KLaSn2O6 in Imm2 | MACE-MPA-0+D3(BJ) (machine-learned potential) | lowest ω_opt(Γ) (< 0 if imaginary) -86.10 cm-1
hexagonal digallium trisulfide, (11-20) biaxial strain, ε = +1% | PBEsol | lowest ω_opt(Γ) (< 0 if imaginary) 41.85 cm-1 | orientationally averaged electronic relative permittivity εr,∞ 6.233 | orientationally averaged refractive index in the long-wavelength limit 2.497; vs experiment: unstrained Ga2S3 (γ, F-43m): electronic permittivity = 5.8 (298 K, infrared reflectivity)
NiRh3Al8 in Pm-3m | HSE06 | lowest ω_opt(Γ) (< 0 if imaginary) 126.8 cm-1
Ca-Mg-Au compound CaMgAu2 in P4/mmm | vdW-DF | lowest ω_opt(Γ) (< 0 if imaginary) 57.17 cm-1
Ag2AlAsS4 in P1, +2.4% biaxial strain in the (001) plane | PET-MAD-S 1.6 (machine-learned potential) | lowest ω_opt(Γ) (< 0 if imaginary) 28.93 cm-1
Sn3Ge2C in I-4m2, ε_[001] = +2%, uniaxial | HSE06 | lowest ω_opt(Γ) (< 0 if imaginary) 53.15 cm-1
barium yttrium copper germanide BaYCu2Ge2 in P-3m1 | PET-OMat-S (machine-learned potential) | lowest ω_opt(Γ) (< 0 if imaginary) 65.12 cm-1
cubic rhenium(VI) oxide in Pm-3m | r2SCAN | lowest ω_opt(Γ) (< 0 if imaginary) 360.7 cm-1 | electron-phonon coupling parameter 0.231 | electron mean free path at 300 K 23.06 nm